DFT results

hybrid DFT (HSE06) gives Ni2SiGe [P21] (remark: doubtful: it includes the strain energy of another functional's geometry) an alloy formation enthalpy from the P213 parent compounds NiSi and NiGe of 21.21 meV/atom.